ordered Hf0.5Zr0.5O2 in Pc, Al–Y defect pair (Al_Zr–Y_Zr), polar orthorhombic phase, Hf and Zr in alternate (001) planes, charge -1, spin 1/2, about C1 symmetry, nucleus: O with 1 Al at 1.91 Å, 1 Hf at 2.30 Å and 1 Y at 2.58 Å, with the most spin; hybrid DFT (HSE06) (remark: this charge is never the stable one); ¹⁷O isotropic hyperfine coupling constant -50.9 MHz; anisotropic ¹⁷O hyperfine coupling constant b (A∥ = a + 2b) -113 MHz; ¹⁷O quadrupole coupling constant -12.1 MHz; quadrupole asymmetry parameter 0.46; spin density integrated over the atom's Voronoi cell 0.739 electrons; s-orbital spin population in the atom's PAW sphere 0.012 electrons
m-hafnium(IV) oxide, Ba–Cu defect pair (Ba_Hf–Cu_i), charge 0, spin 1/2, about C1 symmetry, nucleus: O with 1 Cu at 1.91 Å, 2 Hf at 2.11 to 2.13 Å and 1 Ba at 2.55 Å, 1.91 Å from the atom with the most spin; r2SCAN on HSE06 geometries (remark: in a test radical the isotropic part was over 25% off the all-electron value); ¹⁷O isotropic hyperfine coupling constant -32.8 MHz; anisotropic ¹⁷O hyperfine coupling constant b (A∥ = a + 2b) -18.6 MHz
monoclinic zirconium(IV) oxide, Mo on the Zr site, charge +1, spin 1/2, about C1 symmetry, nucleus: O with 1 Mo at 1.88 Å and 2 Zr at 2.20 to 2.22 Å, 1.88 Å from the atom with the most spin; DD-PBE0 on HSE06 geometries; ¹⁷O isotropic hyperfine coupling constant 3.05 MHz; anisotropic ¹⁷O hyperfine coupling constant b (A∥ = a + 2b) -7.86 MHz; ¹⁷O quadrupole coupling constant 3.20 MHz; spin density integrated over the atom's Voronoi cell 0.028 electrons
alpha-aluminum(III) oxide, Ag on the Al site, charge +1, spin 1/2, about C1 symmetry, nucleus: O with 4 Al at 1.84 to 2.01 Å, 4.22 Å from the atom with the most spin; DD-PBE0 on HSE06 geometries; ¹⁷O isotropic hyperfine coupling constant -5.79 MHz; anisotropic ¹⁷O hyperfine coupling constant b (A∥ = a + 2b) -2.97 MHz; ¹⁷O quadrupole coupling constant 2.18 MHz; spin density integrated over the atom's Voronoi cell 0.016 electrons
rock-salt magnesium monoxide, N–N defect pair (N_O–N_O), charge +2, spin 1, about D2h symmetry, nucleus: O with 6 Mg at 2.09 to 2.17 Å, 2.72 Å from the atom with the most spin, mean of 4 alike; PBEsol on HSE06 geometries; ¹⁷O isotropic hyperfine coupling constant 1.34 MHz; anisotropic ¹⁷O hyperfine coupling constant b (A∥ = a + 2b) -1.73 MHz; ¹⁷O quadrupole coupling constant 1.21 MHz; spin density integrated over the atom's Voronoi cell 0.021 electrons
rutile germanium(IV) oxide in P42/mnm, Co on the Ge site, charge -2, spin 3/2, about D2h symmetry, nucleus: O with 3 Ge at 1.86 to 1.90 Å, 4.38 Å from the atom with the most spin, mean of 2 alike; PBEsol on HSE06 geometries; ¹⁷O isotropic hyperfine coupling constant -5.99 MHz; anisotropic ¹⁷O hyperfine coupling constant b (A∥ = a + 2b) -0.29 MHz; ¹⁷O quadrupole coupling constant 7.35 MHz; spin density integrated over the atom's Voronoi cell 0.005 electrons
rutile tin(IV) oxide, Cr on the Sn site, charge -1, spin 3/2, about D2h symmetry, nucleus: O with 3 Sn at 2.06 Å, 3.81 Å from the atom with the most spin, mean of 4 alike; r2SCAN on HSE06 geometries (remark: in a test radical the isotropic part was over 25% off the all-electron value); ¹⁷O isotropic hyperfine coupling constant -1.43 MHz; anisotropic ¹⁷O hyperfine coupling constant b (A∥ = a + 2b) -0.21 MHz
rutile (titanium(IV) oxide), Tc on the Ti site, charge -1, spin 1, about D2h symmetry, nucleus: O with 2 Ti at 1.87 to 1.94 Å and 1 Tc at 2.05 Å, 2.05 Å from the atom with the most spin, mean of 4 alike; PBEsol on HSE06 geometries; ¹⁷O isotropic hyperfine coupling constant 0.23 MHz; anisotropic ¹⁷O hyperfine coupling constant b (A∥ = a + 2b) -2.75 MHz; ¹⁷O quadrupole coupling constant -2.57 MHz; spin density integrated over the atom's Voronoi cell 0.044 electrons
β-Ga2O3 in C2/m, Zn on Ga's site next to interstitial Li, charge +1, spin 1/2, on the Ga site with 4 O at a mean 1.84 Å, about C1 symmetry, nucleus: O with 3 Ga at 1.88 to 2.03 Å, 2.31 Å from the atom with the most spin; PBEsol on HSE06 geometries; ¹⁷O isotropic hyperfine coupling constant -41.5 MHz; anisotropic ¹⁷O hyperfine coupling constant b (A∥ = a + 2b) -49.4 MHz; ¹⁷O quadrupole coupling constant -0.51 MHz; spin density integrated over the atom's Voronoi cell 0.310 electrons
low quartz (silicon(IV) oxide), Hf–Li defect pair (Hf_Si–Li_i), charge 0, spin 1/2, about C2 symmetry, nucleus: O with 2 Si at 1.62 to 1.63 Å, 3.49 Å from the atom with the most spin, mean of 2 alike; r2SCAN on HSE06 geometries (remark: this charge is never the stable one; in a test radical the isotropic part was over 25% off the all-electron value); ¹⁷O isotropic hyperfine coupling constant -7.45 MHz; anisotropic ¹⁷O hyperfine coupling constant b (A∥ = a + 2b) -0.83 MHz